First-principles data

Within one-shot HSE06 on r2SCAN+rVV10 orbitals and geometries, a free-standing ZrO2 slab (parent phase: polar orthorhombic Pca21, orientation: (101), cation layers: 8) (polar axis c, with 3 HCl taken up on each face per 37 Å² cell) (remark: not checked against measurements; it may have no barrier to the lower form; sensitive to the arrangement of H; only metastable; the k-mesh can miss a band edge) is found to have an electron affinity of the P+ face measured from the bulk E_C of 3.76 eV and a bulk-based EA of the negatively polarized surface of 4.14 eV.